{"compound": "Al3NP2", "space_group": "I-4m2", "method": "PBE", "formation energy per atom [eV atom⁻¹]": -0.7}